First-principles data

* hydroxylated wurtzite ZnO(0001) surface with 5.6 OH per nm² in bridge sites, surface O atom (bonded to H and Zn, and to In of the adsorbate; donating an H bond to O; 0.5 Å above the adsorbate-free surface's top heavy atom) beside the adsorbed product of the step O-H* + InEt3 → O-InEt2* + C2H6, adsorption density 0.92 nm⁻²: r²SCAN ΔSCF on r²SCAN+rVV10 geometries (remark: its lab check passed, but had no case like this; the slab has an unscreened polarization field; the slab's own field lowers the top's lines by roughly 0.2 eV against the substrate's; the product may have lower forms) O 1s core-level binding energy (CLBE, from the surface's pre-adsorption vacuum level, aligned to one measured peak) 534.12 eV, EB(O 1s) − EB(substrate O 1s) 0.84 eV, initial-state part of BE(O 1s) − BE(substrate O 1s) -0.11 eV
* gallium-doped ZrO2, antipolar orthorhombic phase (Pbca), 6.25% of cation sites doped, 1.56% of oxygen sites vacant as compensation, lattice-matched to the polar phase's (001) plane under -2% biaxial strain, own minimum-energy orientation, cation disorder from a single Zr30Ga2O63 SQS: r²SCAN+rVV10 Bader charge of Ga (average) 2.00 e, Bader charge of Zr (average) 2.68 e, Bader charge of O (average) -1.34 e
* the gas-phase ligand exchange WH2Cp2 + BCl3 → WHCp2Cl + BHCl2: ωB97X-D3(BJ) length of the reacting W–H bond in the first reactant 1.70 Å, Mayer bond order of the first reactant's reacting tungsten–hydrogen bond 0.90, net charge on the W atom in reactant 1 by Hirshfeld partitioning 0.17 e, length of the boron–chlorine bond that reacts in the second reactant 1.74 Å, BO_Mayer(B–Cl) of the reacting bond in reactant 2 1.33, boron partial charge in reactant 2 (Hirshfeld scheme) 0.16 e
* CH3CHCH2(ads) → CH2CHCH2(ads) + H(ads) on Si-terminated IrSi(011), axes b < a < c, at an Si precoverage of 15.3 nm⁻², in-plane cell area 1.57 nm²: harmonic transition-state theory on rev-vdW-DF2 (remark: this method missed its lab check on clean surfaces' barriers; the surface itself rearranges; the barrier may be too high, as the path starts above the reactants' lowest state; the layer is metastable) log10(kf/s⁻¹) at 200 °C -2.3, log10(kf/s⁻¹) at 300 °C 0.4, log10(kf/s⁻¹) at 400 °C 2.4
* first-formed intermediate in the aqueous reaction of NH2O⁻ with the SiGe model cluster GeH2(OH)-SiH3 that breaks the germanium–silicon bond, 3 further explicit waters, etchant at 1 mol/L, associative path; at this point: adduct: ωB97M-V/SMD//B3LYP-D4 Ge(central)–Si(leaving) Wiberg index 0.96, partial charge on the central Ge from IAO population analysis 0.66 e, IAO charge on the leaving Si 0.38 e
* the transition state of the gas-phase silylation Rh(EtCp)(cod) + SiH4 → Rh(SiH3)(cod) + EtCpH, singlet path, step 2 of 2; EtCpH: 1-ethylcyclopentadiene, cod: 1,5-cyclooctadiene: ωB97X-D3(BJ) magnitude of the imaginary wavenumber 812 cm^-1, r(Rh–H) for the extra bond linking the two reactants 1.55 Å, Mayer bond order (MBO) of the additional Rh–H bond linking the reactants 0.62, sum of Hirshfeld atomic charges Σq over the fragment from reactant 1 0.14 e
* Ta (space group Im-3m), randomly placed Re atoms on Ta sites, 12.0 per 100 lattice sites: DFT-PBEsol typical dNN(Re–Re) 3.01 Å, typical separation of Re from its nearest Ta neighbour 2.74 Å, typical dNN(Ta–Ta) 2.79 Å
* In at the Mo/TiN coincidence phase boundary, (110) plane of Mo against the N-terminated (111) plane of TiN, Mo replaced by a solute atom 2.9 Å from the interface, coverage one solute per 0.98 nm², 14 and 13 surface cells matched, relative rotation 0.8°, TiN strained 0.2% and -2.7%: DFT-r2SCAN (remark: not checked against measurements; an idealized interface, with no sites tried inside the TiN) energy change on moving the solute from a substitutional site in bulk Mo to the segregation site -0.27 eV
* co-substituted orthorhombic ZrO2 (space group Pbcn, No. 60) with 6.25% Sc occupancy of the cation sites and 3.12% Cl occupancy of the anion sites, fully relaxed, single Zr30Sc2O62Cl2 SQS: HSE06 on r²SCAN+rVV10 geometries (remark: not checked against measurements) ΔE vs. Pca2_1 11.1 meV per formula unit
* germanium (space group Fd-3m, no. 227), Sb on Ge's site at the 90° Shockley partial, Burgers vector 1/6⟨112⟩, line along ⟨110⟩, glide plane (111), core structure: glide set, with the single-period reconstruction, one defect per 16.1 Å of line: DFT-r2SCAN (remark: not checked against measurements) 0/-1 charge-state transition energy at the dislocation core, referenced to the bulk valence band edge 0.12 eV
* amorphous TiO2, reaction Ti-O + HBr → Ti-Br + H-O of one molecule with one Ti-O bond, at one 2.08 Å bond picked for a low transition state and for a low product, with the attacked Ti bonded to 5 O, and the leaving O to 2 Ti at an angle of 143° to the bond, before the molecule comes: r²SCAN+rVV10 (remark: a learned potential made the glass) atoms-in-molecules (AIM) charge on the Ti undergoing attack 2.32 e, Bader charge of the leaving oxygen -1.04 e
* Ir(hfac)(CO)2* → Ir(hfac)(CO)* + CO* step on an iridium(111) surface precovered with 7.4 silicon atoms per nm², 1.61 nm² cell, hfac: hexafluoroacetylacetonate: RPBE//rev-vdW-DF2 (remark: the barrier may be too high, as the path starts above the reactants' lowest state) apparent activation energy relative to the gas-phase reactant 0.24 eV
* bixbyite indium oxide (space group Ia-3, no. 206), vacancy-zirconium pair (VIn–ZrIn), charge -1, spin 1/2, on the In site with 6 O at a mean 2.18 Å and the In site with 6 O at a mean 2.19 Å, about C1 symmetry, nucleus: Zr with 6 O at 1.97 to 2.26 Å, part of the defect, 5.37 Å from the atom with the most spin: DD-PBE0 on HSE06 geometries (remark: this charge is never the stable one; the sign means little, as η is near 1) quadrupole interaction constant eQV_zz/h for zirconium-91 37.5 MHz
* HZO (space group P21, no. 4), interstitial cobalt atom (Co_{i}), alloy with an ordered atomic arrangement: DFT-r2SCAN (remark: a lower state may be missing) m_loc(Co), q = 0, PAW-sphere projection 1.27 Bohr magnetons
* H2O + GeF2(OH)(GeH3) reaction yielding GeH4 + GeF2(OH)2 in water, in pure water, 1 M undissociated molecules, continuum solvation only: LC-ωPBE-D3(BJ)/SMD//B3LYP-D4 (remark: checked against only a few measurements) ΔG_rxn at 25 °C 13.5 kJ mol⁻¹
* m-hafnium oxide, copper-calcium pair (Cu_{i}–Ca_{Hf}), q = -1: DFT-r2SCAN (remark: such values missed their lab check) initial-state O 1s core-level binding energy shift relative to the pristine crystal for an atom 1.6 Å from the defect center 0.06 eV, initial-state O 1s core-level binding energy shift relative to the pristine crystal for an atom 1.7 Å from the defect center -0.23 eV, initial-state O 1s core-level binding energy shift relative to the pristine crystal for an atom 2.5 Å from the defect center -0.65 eV, initial-state O 1s core-level binding energy shift relative to the pristine crystal for an atom 2.7 Å from the defect center -0.64 eV, initial-state O 1s core-level binding energy shift relative to the pristine crystal for an atom 2.9 Å from the defect center -0.60 eV, O 1s binding-energy shift from the defect-free crystal in the initial-state approximation (average of 2 atoms 3.0 Å from the defect center) -0.03 eV
* gaseous Pd(C10H5F7NO)2 (C10H5F7NO has SMILES [O-]C(=Cc1ccccn1)C(F)(F)C(F)(F)C(F)(F)F), from the crystal with space group P21/c, 2 formula units per primitive cell: rev-vdW-DF2 lowest harmonic wavenumber 9 cm^-1
* supported In_2 cluster on bare WC(0001), W-terminated, most stable structure located, not reacted with the substrate: RPBE (remark: the same calculation in r2SCAN+rVV10 missed its lab check) −E_form per atom of the adsorbed cluster, relative to isolated adatoms (positive = stable) 0.11 eV, detachment energy of one atom to an isolated adatom 0.22 eV, binding energy per atom relative to free atoms (positive = bound) 2.41 eV
* tungsten (space group Im-3m, no. 229), kink in the step along [1-11] on the (110) surface, unreconstructed, from vicinal (13 11 -4), kink spacing 9.1 Å, terrace width 9.3 Å, averaged over W atoms with coordination number 10 (cutoff 3.28 Å): DFT-PBEsol displacement Δz from the ideal bulk site along the outward normal of the vicinal surface -0.09 Å, mean bond strain with respect to the bulk crystal -1.5 %, mean energy of the filled d states (EF set to zero) -2.48 eV
* bare bixbyite Sc2O3(111), reaction Sc* + 3 Hhfac(g) → Sc vacancy holding 3 H + Sc(hfac)3(g) at a top Sc atom (originally bonded to 5 O), 1.67 nm² cell: ωB97M-V//r²SCAN+rVV10 (remark: r2SCAN+rVV10 missed its lab check on which materials etch; the last uptake includes an O atom's return to its site) overall reaction energy, normalized per atom removed -1.90 eV
* transition state 2 of the Si(OSiH3)(OH)2-OSiH3 + OH⁻ reaction in aqueous solution (Si–O scission, cluster model of SiO2), 2 further explicit waters, etchant at 1 mol/L, associative path; at this point: Si-O breaks: B3LYP-D4/C-PCM Si-O bond distance (bond to the leaving group) 2.290 Å, magnitude of the imaginary wavenumber 188 cm^-1
* bare Au(111), ordered monolayer of the phosphonic acid C12H11O3P (R-PO(OH)2 → RPO3H* + ½ H2, R = biphenyl-4-yl), 3.43 molecules per nm², 1 per cell: rev-vdW-DF2 (remark: this kind of calculation missed its lab check; such changes were mostly too negative; without the herringbone reconstruction) work function shift relative to the uncoated surface -0.87 eV
* amorphous InGaZnO4 with a low mass density of 5.53 g cm⁻³, O atom (bonded to 1 In, 1 Ga and 1 Zn; 3.36 Å from the defect) at an O vacancy with one H 4.3 Å away (charge +1; as H on metal; the missing O was bonded to 3 Ga and 1 Zn; the metals nearest to the vacant site are Ga at 2.1 Å, Zn at 2.2 Å, Ga at 2.4 Å, Ga at 2.5 Å and Ga at 3.1 Å): HSE06 on r²SCAN geometries (remark: such values missed their lab check; a learned potential made the glass; the structure isn't a minimum in HSE06) oxygen-17 quadrupolar coupling C_Q 4.25 MHz
* adsorbate-free β-Si3N4(0001), C atom (in C5HF6O2; bonded to O and 2 C, and to N of the surface; one of 2 alike) of reacted hexafluoroacetylacetone (enol) (split into C5HF6O2 (on N and Si) and H (on N)), adsorption density 0.67 nm⁻²: PBEsol ΔSCF on r²SCAN+rVV10 geometries (remark: not checked against measurements; the surface is metastable, as it has a lower form; other products may be lower) core-level C 1s binding-energy shift (relative to C bonded to O and 2 C in gaseous Hhfac, a mean over 2 such atoms) -0.62 eV
* HCOOH on Ru(10-15) precovered with C(CH2)3 (trimethylenemethane) at 2.2 per nm², 1.35 nm² cell, tmm: trimethylenemethane: rev-vdW-DF2 (remark: the layer rearranges into a lower form than its reference; an adsorbed state may be short-lived; the search may have missed a lower arrangement of the layer) shortest interfacial O–Ru bond, adsorbate O to surface Ru 2.01 Å, shortest interfacial C–Ru bond, adsorbate C to surface Ru 2.11 Å, longest O-C bond length in the adsorbate 1.44 Å, intramolecular C–H bond length of the adsorbed species 1.10 Å, intramolecular O–H bond length of the adsorbed species 0.99 Å
* AlN(0001), with three F for every four top Al atoms, surface F atom (bonded to Al, and to Ti of the adsorbate; 0.2 Å below the adsorbate-free surface's top heavy atom; one of 2 alike) beside intact adsorbed TiCl4, coverage 1.00 per nm²: HSE06 ΔSCF on r²SCAN+rVV10 geometries (remark: its lab check passed, but had no case like this; the slab has an unscreened polarization field; the slab's own field lowers the top's lines by roughly 0.55 eV against the substrate's; a bond of the surface opens) F 1s core-level binding energy (CLBE, from the surface's pre-adsorption vacuum level, aligned to one measured peak) 692.23 eV
* single gas-phase pair of neutral Hf and Hg atoms, lowest state identified, atoms colliding head-on, vs. initial relative kinetic energy: scalar-relativistic ωB97M-V (remark: not checked against measurements) r_min at 1000 eV 0.772 Å, r_min at 3000 eV 0.585 Å
* rutile SnO2 (space group P42/mnm), Ca on Sn's site, charge -1, spin 1/2, about Cs symmetry, nucleus: Sn with 6 O at 1.99 to 2.08 Å, 4.77 Å from the atom with the most spin: r²SCAN on HSE06 geometries (remark: the isotropic part lacks core polarization) Fermi contact term of the ¹¹⁹Sn hyperfine interaction 23.3 MHz, anisotropic ¹¹⁹Sn hyperfine coupling constant b (A∥ = a + 2b) 0.34 MHz
* amorphous indium zinc oxide with an atomic In:Zn ratio of 1:2, In atom (bonded to 6 O; 3.75 Å from the defect) at interstitial H (charge -1; as H on metal; nearest metals Zn at 1.6 Å, In at 1.8 Å, Zn at 2.4 Å, Zn at 2.9 Å and Zn at 3.1 Å): DFT-r2SCAN (remark: such values missed their lab check, which had only other elements; a learned potential made the glass; usually not the lowest form at this charge; the sign means little, as η is near 1) C_Q(¹¹⁵In) 123 MHz, quadrupolar asymmetry parameter ηQ 0.95
* SiBr3CH3 adsorbed on the Si-terminated Mo5Si3(110) surface: rev-vdW-DF2 (remark: an adsorbed state has a lower form, perhaps behind a barrier) intramolecular C–H bond length of the adsorbed species 1.10 Å, intramolecular C–Si bond length of the adsorbed species 1.86 Å, intramolecular Si–Br bond length of the adsorbed species 2.23 Å
* reaction Rh(CH2CHCHCH2)(Cp)* → Rh(CH2CHCHCH2)* + (Cp)* on Rh(111): RPBE//rev-vdW-DF2 (remark: an adsorbate's ring lies on the surface, and has nearly left its metal; the saddle has no imaginary mode on a rigid slab; the top lies below the separated reactants or products) activation barrier relative to the adsorbed reactant -0.03 eV
* bilayer of WSSe (S-W-Se from the bottom) on WSSe (Se-W-S from the bottom) with its upper layer shifted 5/12 of the cell's long diagonal from AbA AbA stacking, at -2% biaxial strain, sites lettered from the bottom, anions in capitals, AbA BcB is at 1/3: r²SCAN+rVV10 (remark: not checked against measurements) relative energy with respect to AbA BcB stacking 7.94 meV per unit cell, vdW gap d_vdW (atomic plane to atomic plane) 3.179 Å, out-of-plane potential difference (top minus bottom, in vacuum) -37.3 mV